DFT results

the SrNiO₃(101̄0) surface in P6₃mc (film thickness 18.5 Å) was studied in r2SCAN+rVV10, where its γ_surf equals 0.90 J/m².
the In₃AlO₆(112̄0) surface in P6̄m2 (film thickness 3.4 Å) was studied in DFT (LDA) (remark: doubtful: it includes the strain energy of another functional's geometry), where its γ_surf equals 1.22 J/m².
Within DFT-HSE06, Ti₂In in Cmcm (remark: doubtful: it includes the strain energy of another functional's geometry) is found to have a formation energy of -0.17 eV atom⁻¹.
Within r2SCAN+rVV10, the neutral Br vacancy in Ag₂RhBr₆ in P3̄1m (27-atom simulation cell, with respect to the elemental phases) (remark: doubtful: it includes the strain energy of another functional's geometry) is found to have an E_form of 1.66 eV.
Within r2SCAN+SOC, the WPd₃(100) surface in Pmmn (film thickness 6.8 Å) (remark: doubtful: it includes the strain energy of another functional's geometry) is found to have a γ_surf of 2.03 J/m².
Within DFT-PBEsol, the neutral Sb vacancy (next to 2 Se and 4 Te) in a sheet of Sb₄SeTe₅ (20-atom host supercell) is found to have a workfunction of 4.32 eV.
Within DFT-PBEsol, HfRu₆Zn in P6̄m2 is found to have a volume of 14.2 Å3/atom.
Within PET-OMAD-S (machine-learned potential), Ge replacing In (site 1 of 2) in Na₃InP₂ in P2₁/c (1 in every 8 substituted) is found to have an energy of substitution of 0.44 eV.
The neutral Sn vacancy in ScPtNiSn in F4̄3m (32-atom host supercell) was studied in DFT-r2SCAN, where its electronic density of states near the Fermi level (within about 0.4 eV) equals 0.558 states/eV per atom.
LiFePb₂O₆ in C2/c was studied in DFT-PBEsol (remark: not the ground state), where its volume equals 13.3 Å3/atom.
Within DFT-PBEsol, the LaRu₂NiGa₄(101̄0) surface in R3̄m (film thickness 3.6 Å) is found to have a workfunction of 3.84 eV.
Neutral H in an interstitial position in In₂Al₃P₄Sb in Cm (30-atom host supercell) was studied in DFT-r2SCAN, where its calculated widest band gap in the vicinity of the Fermi level equals 1.131 eV and its calculated electronic gap between occupied and empty levels equals 0.000 eV.